[r²SCAN] PtAsN (P2₁3): electron effective mass m* = 0.34 mₑ
[r²SCAN] K2AuBr5 (I4mm) (remark: doubtful): electron effective mass m* = 0.54 mₑ